| Formula | System | Functional | Remark | Lower limit of log10 of the uptake rate on Cu(111) over that on SiO2 (250 °C) | Lower limit of log10 of the uptake rate on Cu(111) over that on SiO2 (400 °C) | Lower limit of log10 of the uptake rate on Cu(111) over that on SiO2 (550 °C) | Upper limit of log10 of the uptake rate on Cu(111) over that on SiO2 (250 °C) | Upper limit of log10 of the uptake rate on Cu(111) over that on SiO2 (400 °C) | Upper limit of log10 of the uptake rate on Cu(111) over that on SiO2 (550 °C) |
|---|---|---|---|---|---|---|---|---|---|
| bare Cu(111) as against amorphous SiO2 with 4.1 × 10¹⁴ OH/cm² | initial uptake of TaCl5 after the inhibitor aniline (100 Pa; a full layer wherever it stays), precursor pressure of 10 Pa | transition-state theory on rev-vdW-DF2//r2SCAN+rVV10 (no better than guessing on published processes) | this method missed its lab check on sticking probabilities; first steps on ideal surfaces, not a film's selectivity; one patch of a glass that a learned potential made; the limits are for a further step that takes 1 s or no time; the slab has a lower form; this approach missed its lab check on selectivity | -4.6 | -6.9 | -8.2 | 0.4 | 0.7 | 0.7 |